Within G0W0@r2SCAN, MgAlSn (space group I4/mmm) is found to have a hot-electron lifetime at 2 eV (G0W0) of 10.8 fs, an inelastic mean free path (IMFP) of 2 eV electrons from G₀W₀ of 11.1 nm, an inelastic mean free path (IMFP) of 5 eV electrons from G₀W₀ of 2.99 nm, a G0W0 quasiparticle lifetime of holes 2 eV below the Fermi level of 7.9 fs and an inelastic mean free path (IMFP) of 2 eV holes from G₀W₀ of 8.3 nm.
MgPd5P (space group P4/mmm) was studied in G0W0@r2SCAN, where its hot-electron lifetime at 2 eV (G0W0) equals 11.9 fs, its inelastic mean free path (IMFP) of 2 eV electrons from G₀W₀ equals 7.9 nm, its inelastic mean free path (IMFP) of 5 eV electrons from G₀W₀ equals 2.1 nm, its G0W0 quasiparticle lifetime of holes 2 eV below the Fermi level equals 6.2 fs and its inelastic mean free path (IMFP) of 2 eV holes from G₀W₀ equals 1.35 nm.
Within G0W0@r2SCAN, ditantalum nitride (Ta2N) (space group P-31m) is found to have a hot-electron lifetime at 2 eV (G0W0) of 8.1 fs, an inelastic mean free path (IMFP) of 2 eV electrons from G₀W₀ of 3.2 nm, an inelastic mean free path (IMFP) of 5 eV electrons from G₀W₀ of 0.5 nm, a G0W0 quasiparticle lifetime of holes 2 eV below the Fermi level of 9.5 fs and an inelastic mean free path (IMFP) of 2 eV holes from G₀W₀ of 2.15 nm.
Within G0W0@r2SCAN, ScMo (space group Pm-3m) (start: r²SCAN) is found to have a hot-electron lifetime at 2 eV (G0W0) of 4.6 fs, an inelastic mean free path (IMFP) of 2 eV electrons from G₀W₀ of 3.0 nm, a G0W0 quasiparticle lifetime of holes 2 eV below the Fermi level of 2.0 fs, an inelastic mean free path (IMFP) of 2 eV holes from G₀W₀ of 0.8 nm and an inelastic mean free path (IMFP) of 5 eV electrons from G₀W₀ of 0.6 nm.
Within G0W0@r2SCAN, ScGa (space group Cmcm) is found to have a hot-electron lifetime at 2 eV (G0W0) of 3.99 fs, an inelastic mean free path (IMFP) of 2 eV electrons from G₀W₀ of 1.2 nm, an inelastic mean free path (IMFP) of 5 eV electrons from G₀W₀ of 0.4 nm, a G0W0 quasiparticle lifetime of holes 2 eV below the Fermi level of 2.5 fs and an inelastic mean free path (IMFP) of 2 eV holes from G₀W₀ of 1.4 nm.
KTa2Se4 (space group Pm) was studied in G0W0@r2SCAN, where its hot-electron lifetime at 2 eV (G0W0) equals 3.1 fs, its inelastic mean free path (IMFP) of 2 eV electrons from G₀W₀ equals 1.0 nm, its inelastic mean free path (IMFP) of 5 eV electrons from G₀W₀ equals 0.7 nm, its G0W0 quasiparticle lifetime of holes 2 eV below the Fermi level equals 3.8 fs and its inelastic mean free path (IMFP) of 2 eV holes from G₀W₀ equals 1.14 nm.
Ti2Ni3Si (space group P63/mmc) was studied in G0W0@r2SCAN, where its hot-electron lifetime at 2 eV (G0W0) equals 3.3 fs, its inelastic mean free path (IMFP) of 2 eV electrons from G₀W₀ equals 0.7 nm, its inelastic mean free path (IMFP) of 5 eV electrons from G₀W₀ equals 0.4 nm, its G0W0 quasiparticle lifetime of holes 2 eV below the Fermi level equals 4.3 fs and its inelastic mean free path (IMFP) of 2 eV holes from G₀W₀ equals 0.78 nm.
HfNiAu (space group Pnma) (start: r²SCAN) was studied in G0W0@r2SCAN, where its hot-electron lifetime at 2 eV (G0W0) equals 6.7 fs, its inelastic mean free path (IMFP) of 2 eV electrons from G₀W₀ equals 1.7 nm, its G0W0 quasiparticle lifetime of holes 2 eV below the Fermi level equals 5.6 fs, its inelastic mean free path (IMFP) of 2 eV holes from G₀W₀ equals 0.6 nm and its inelastic mean free path (IMFP) of 5 eV electrons from G₀W₀ equals 0.5 nm.
Within G0W0@r2SCAN, MnP-type nickel monosilicide is found to have a hot-electron lifetime at 2 eV (G0W0) of 9.7 fs, an inelastic mean free path (IMFP) of 2 eV electrons from G₀W₀ of 7.1 nm, an inelastic mean free path (IMFP) of 5 eV electrons from G₀W₀ of 2.2 nm, a G0W0 quasiparticle lifetime of holes 2 eV below the Fermi level of 11.7 fs and an inelastic mean free path (IMFP) of 2 eV holes from G₀W₀ of 1.8 nm.
LiNiSn2 (space group Fm-3m) was studied in G0W0@r2SCAN, where its hot-electron lifetime at 2 eV (G0W0) equals 9.4 fs, its inelastic mean free path (IMFP) of 2 eV electrons from G₀W₀ equals 11.2 nm, its inelastic mean free path (IMFP) of 5 eV electrons from G₀W₀ equals 3.0 nm, its G0W0 quasiparticle lifetime of holes 2 eV below the Fermi level equals 4.8 fs and its inelastic mean free path (IMFP) of 2 eV holes from G₀W₀ equals 0.8 nm.